First-principles data

Crystal  Space group  System  Functional  Theoretical smallest direct gap [eV]
GeZr2O6  Cm, monoclinic  lattice fixed to that of HfZr2O6  HSE  3.961
KIrSe2  R-3m, rhombohedral  -  HSE  2.151